Simulation summary

rhombohedral Li7PuO6 [#146] / DFT (r2SCAN) / energy above hull: 28 meV/atom / cohesive energy: 4.54 eV/atom / density: 4.60 g/cm³ / formation energy with spin-orbit coupling: -2.326 eV/atom